Computed values

monoclinic ZnAl3 intermetallic (space group C2/m)
functional: PET-MAD-S 1.6 (machine-learned potential)
VRH shear modulus G: 32.79 GPa
polycrystalline Young's modulus (Hill): 85.86 GPa
Poisson's ratio (Voigt–Reuss–Hill average): 0.309
aggregate compressional wave velocity VP: 5.544 km/s
vt (polycrystal): 2.914 km/s
ΘD (elastic): 387.2 K